Calculated properties

According to DFT (r2SCAN), an Al-for-C substitution in 4H-silicon carbide (C site with quasi-cubic stacking, spin magnetic moments of 1 μB in the +2 charge state and 2 μB in the +1 charge state, with the +1 state in a metastable atomic configuration) (remark: the same atoms are lower as another defect; a lower electronic state was found; the spin is unsure; such values missed their lab check) has a FWHM at 0 K of the luminescence from electron capture by a centre of charge +2 of 0.35 eV.
At the HISS level, a Ru-for-Ti substitution in rutile titania (space group P4_2/mnm) (M_tot = 3 μ_B at q = +1, M_tot = 2 μ_B at q = 0, metastable state at q = +1) (remark: depends on the cell's size; such values missed their lab check) shows a FWHM at 0 K of the luminescence from electron capture by a centre of charge +1 of 0.60 eV.
According to DFT (r2SCAN), the complex formed by H in an interstitial position and a W-for-Hf substitution in monoclinic hafnia (M_tot = 1 μ_B at q = +2, M_tot = 2 μ_B at q = +1, metastable state at q = +1) (remark: the spin is unsure; the pair isn't bound at some charges; the host also self-traps holes; such values missed their lab check) has a full width at half maximum of the emission band at 0 K for hole capture at charge +1 of 0.52 eV.
According to DFT (r2SCAN), a Be-site vacancy in alpha-beryllia (N↑ − N↓ equivalent to 3 μB at q = +1 and 2 μB at q = 0) (remark: such values missed their lab check) has a FWHM at 0 K of the luminescence from electron capture by a centre of charge +1 of 0.65 eV.
According to DFT (r2SCAN), a F-for-O substitution in HZO (HfZrO4) (space group Pc) (on the O sublattice with 1 Hf and 2 Zr neighbours, average bond length 2.11 Å, total magnetization 1 μB for q = 0 and 0 μB for q = -1) (remark: one charge would lose its carrier to a band; the host also self-traps holes; such values missed their lab check) has a full width at half maximum of the emission band at 0 K for hole capture at charge -1 of 0.47 eV.
At the DFT (r2SCAN) level, F on O's site in θ-Al2O3 (space group C2/m) (on the O site with 3 Al neighbours at a mean 1.79 Å, net spin 1 μB at charge 0 and 0 μB at charge -1, in a metastable form at charge -1) (remark: one charge is never the lowest (negative U); such values missed their lab check) shows a full width at half maximum of the emission band at 0 K for hole capture at charge -1 of 0.73 eV.
According to HISS, a native Al interstitial in 2H-aluminum nitride (M_tot = 1 μ_B at q = 0, M_tot = 0 μ_B at q = -1, metastable state at q = 0) (remark: such values missed their lab check) has a full width at half maximum of the emission band at 0 K for hole capture at charge -1 of 0.39 eV.
According to hybrid DFT (HSE06), a substitutional Se atom in diamond (carbon) (N↑ − N↓ equivalent to 1 μB at q = +1 and 0 μB at q = 0) (remark: such values missed their lab check) has a FWHM at 0 K of the luminescence from electron capture by a centre of charge +1 of 0.32 eV and a full width at half maximum of the emission band at 0 K for hole capture at charge 0 of 0.34 eV.
According to DD-r2SCAN, the complex formed by F in an interstitial position and a P-for-N substitution in hexagonal gallium(III) nitride (M_tot = 1 μ_B at q = +2, M_tot = 0 μ_B at q = +1, metastable state at q = +1) (remark: it has rearranged away from the named sites; one charge is never the lowest (negative U); such values missed their lab check) has a FWHM at 0 K of the luminescence from electron capture by a centre of charge +2 of 0.34 eV and a full width at half maximum of the emission band at 0 K for hole capture at charge +1 of 0.41 eV.
At the hybrid DFT (HSE06) level, a substitutional Tc atom in silicon-I (N↑ − N↓ equivalent to 2 μB at q = +1 and 1 μB at q = 0) (remark: such values missed their lab check) shows a FWHM at 0 K of the luminescence from electron capture by a centre of charge +1 of 0.13 eV.
According to hybrid DFT (HSE06), a Pd-for-Ga substitution in monoclinic gallium(III) oxide (Ga site in a shell of 6 O, mean radius 2.00 Å, charge states 0 and -1 with net moments of 1 μB and 2 μB respectively) (remark: the host also self-traps holes; such values missed their lab check) has a full width at half maximum of the emission band at 0 K for hole capture at charge -1 of 0.55 eV.
According to HISS, the complex formed by H in an interstitial position and a Zn-for-In substitution in cubic indium(III) oxide (In sublattice position coordinated by 6 O atoms, mean separation 2.19 Å, total spin magnetization 1 μB (charge state +1), 0 μB (charge state 0), metastable state of the 0 defect) (remark: such values missed their lab check) has a FWHM at 0 K of the luminescence from electron capture by a centre of charge +1 of 0.50 eV.
According to HISS, a Cu-for-Ga substitution in CuAu-type InGaAs2 (N↑ − N↓ equivalent to 1 μB at q = -1 and 0 μB at q = -2) (remark: such values missed their lab check) has a FWHM at 0 K of the luminescence from electron capture by a centre of charge -1 of 0.10 eV and a full width at half maximum of the emission band at 0 K for hole capture at charge -2 of 0.09 eV.
At the DD-r2SCAN level, the complex formed by a N-site vacancy and a C-for-N substitution in beta-silicon nitride (3-fold Si-coordinated N site (mean distance 1.74 Å) and 3-fold Si-coordinated N site (mean distance 1.74 Å), total magnetic moment 0 μB for q = -2 and 1 μB for q = -3) (remark: the pair isn't bound at some charges; such values missed their lab check) shows a full width at half maximum of the emission band at 0 K for hole capture at charge -3 of 0.62 eV.
According to DFT (r2SCAN), Ge on Si's site next to a vacancy of O in alpha-quartz SiO2 (space group P3221) (net spin 1 μB at charge -1 and 0 μB at charge -2) (remark: the same atoms are lower as another defect; such values missed their lab check) has a full width at half maximum of the emission band at 0 K for hole capture at charge -2 of 0.60 eV.
At the DFT (r2SCAN) level, the complex formed by an In-site vacancy and a Sn-for-Ga substitution in IGZO (InGaZnO4) (space group P2/m) (cation-ordered structure, In site coordinated by 6 O, average distance 2.19 Å, total magnetic moment 1 μB for q = -1 and 0 μB for q = -2) (remark: the same atoms are lower as another defect; such values missed their lab check) shows a FWHM at 0 K of the luminescence from electron capture by a centre of charge -1 of 0.36 eV.